Simulation summary

Task: estimate the GGA-PBEsol result for GaNa$_2$S$_4$Y (I-4) (remark: doubtful: it relaxed to a cell whose proportions differ from the given one's by over 8%).
Answer: mean electron effective mass 0.82 electron masses

Q: What does MS0 give for SnHfO3 (R-3c)?
A: The mean electron effective mass is 0.39 electron masses.